hexagonal InAl2C (P63/mmc), (10-10) surface, 8.1 Å thin film by r²SCAN => density of states N(E) averaged over approximately EF ± 0.2 eV 0.082 states/eV per atom
hexagonal Mg3ZnAl3Ge2 (P-62m) by HSE => density of states N(E) averaged over approximately EF ± 0.2 eV 0.196 states/eV per atom
orthorhombic TiMn2Pt3 (Cmmm), (010) surface, 11.8 Å thin film by DFT-LDA (remark: not the ground state) => density of states N(E) averaged over approximately EF ± 0.2 eV 0.779 states/eV per atom, spin polarisation of the electronic states near the Fermi level -34.31 %, maximum atom-resolved spin moment 4.253 μB
tetragonal ordered Hf0.8Ti0.2N (I4/m), (001) surface, 6.7 Å thin film by GGA-PBEsol => density of states N(E) averaged over approximately EF ± 0.2 eV 0.333 states/eV per atom